Calculated properties

| Formula | Space group | Functional | Mixing enthalpy with respect to P42/nmc HfO₂ and P42/nmc ZrO₂ [meV/atom] |
|---|---|---|---|
| hafnium zirconium oxide (HfZrO₄) | I4₁/a | TM | 0.948 |